Ge$_3$Te$_4$ in R-3m, no. 166, 2D slab, 2 monolayers / LDA (VWN) / calculated E$_g$ 0.00 eV
Ru$_4$Pd$_2$Ni$_2$Si$_5$Ge$_3$ in Cm, no. 8 / HSE12 / calculated E$_g$ 0.00 eV
Ni$_3$AgAl$_4$ in P4/mmm, no. 123 / HSE06 / calculated E$_g$ 0.00 eV
cubic dilithium sulfide(110) surface, 4.0 Å slab / PBEsol / calculated E$_g$ 3.44 eV
Ba$_2$AlGa$_3$O$_8$ in P3, no. 143 / LAK / calculated E$_g$ 3.86 eV
TiV$_2$Mo, film, in (110) orientation,, about 9 Å thick, with hafnium in place of the outermost titanium / HSE06 / calculated E$_g$ 0.00 eV
Na2ScO6I in R-3, (11-20) surface, 8.2 Å film / HISS / calculated E$_g$ 2.86 eV
HfTaSe in P4/nmm, no. 129, 2D slab, 2 monolayers / HSE03 / calculated E$_g$ 0.00 eV